According to PBEsol, the (110) surface plane of niobium phosphide (I4$_1$md) (film 4.7 angstroms in thickness) has a mean distance to the nearest neighbour of 2.484 Å, a distance between the film's outermost nuclei of 3.773 Å and a shortest distance between two atoms of 2.451 Å.

At the LDA level, the (10$\bar{1}$0) surface plane of Mo2 Ni3 P1 (P6$_3$/mmc) (film 8.1 angstroms in thickness) (remark: doubtful: it includes the strain energy of another functional's geometry) shows a surface energy of 3.13 J/m².